Calculated properties

According to transition-state theory on rev-vdW-DF2//r2SCAN+rVV10 (no better than guessing on published processes), the initial uptake of RuO4 with no inhibitor on bare Ru(0001) versus amorphous TiO2 with 4.1 OH per nm² (precursor at 10 Pa) (remark: this method missed its lab check on sticking probabilities; first steps on ideal surfaces, not a film's selectivity; one patch of a glass that a learned potential made; the limits are for a further step that takes 1 s or no time; this approach missed its lab check on selectivity; uptake on Ru(0001) may be too high) has a lower limit of log10 of the uptake rate on Ru(0001) over that on TiO2 (150 °C) of 13.4, a lower limit of log10 of the uptake rate on Ru(0001) over that on TiO2 (250 °C) of 11.8, a lower limit of log10 of the uptake rate on Ru(0001) over that on TiO2 (350 °C) of 10.6, a upper limit of log10 of the uptake rate on Ru(0001) over that on TiO2 (150 °C) of 22.3, a upper limit of log10 of the uptake rate on Ru(0001) over that on TiO2 (250 °C) of 21.5 and a upper limit of log10 of the uptake rate on Ru(0001) over that on TiO2 (350 °C) of 20.9.